First-principles data

tetragonal GdTbCu₂O₂Te₂ (P4mm, No. 99) | HSE06 (remark: 4f levels left out) | computed direct band gap: 2.18 eV | computed electronic band gap E_g with SOC included: 1.96 eV